Computed values

r2SCAN+U predicts that the (10-1) surface of Na3Mn2SbO6 (space group C2/m) (ending in O over Na3Mn2SbO4, from the bulk band edges) has an ionization energy of 4.00 eV. hybrid DFT (HSE06) gives the (001) surface plane of xilingolite (Pb3Bi2S6) (S termination above Pb, from the bulk band edges) an ionization energy of 5.39 eV. DFT (r2SCAN) gives the (010) surface of alpha-Bi2O3 (space group P21/c) (ending in O over Bi, from the bulk band edges) an ionization energy of 5.26 eV. hybrid DFT (HSE06) predicts that the (110) surface of cubic GeTe (space group Fm-3m) (ending in half a plane of GeTe over GeTe, from the bulk band edges) has an ionization energy of 4.43 eV. hybrid DFT (HSE06) gives a SnS2O6F2(010) slab (space group P21/c, No. 14) (2 O termination above S, OF and OF, from the bulk band edges) an ionization energy of 8.94 eV. hybrid DFT (HSE06) predicts that a Zn2AsPO7(010) slab (space group Cm, No. 8) (Zn termination above O, from the bulk band edges) has an ionization energy of 7.91 eV. DFT (r2SCAN) predicts that the (01-11) surface of Ce2N2Se (space group P-3m1) (ending in N over Ce, from the bulk band edges) has an ionization energy of 5.00 eV. hybrid DFT (HSE06) gives a SrGa2Si2O8(102) slab (space group P21/c, No. 14) (GaO2 termination above Ga, from the bulk band edges) an ionization energy of 8.50 eV. hybrid DFT (HSE06) gives a β-K2SO4-type rubidium tetrachlorocobaltate(001) slab (Rb termination above 2 Cl, pattern: 1 of 2 that end so, from the bulk band edges) an ionization energy of 6.61 eV. DFT (r2SCAN) gives a BaZn2O3(001) slab (space group Immm, No. 71) (Zn termination above O, from the bulk band edges) an ionization energy of 4.82 eV. DFT (r2SCAN) predicts that a NaCl-type lanthanum nitride(311) slab (half a plane of La termination above N, from the bulk band edges) has an ionization energy of 2.04 eV. hybrid DFT (HSE06) gives a CaZn3(CO3)4(01-12) slab (space group R32, No. 155) (O termination above O, ZnC, O and O, from the bulk band edges) an ionization energy of 7.84 eV.